- AgZn2AlTe4 (I-42m): DFT (r2SCAN) ρ_calc 5.43 g/cc, energy relative to competing phases 5 meV/atom, cohesive energy 2.81 eV per atom
- CaGe38TcTe8Se32 (P1): hybrid DFT (HSE06) calculated Eg 1.10 eV
- Mo2O3 (Pbcn): hybrid DFT (HSE06) E_f -1.62 eV per atom
- ZnCr2O5 (Cmcm): hybrid DFT (HSE06) magnetic moment 0.00 μ_B/atom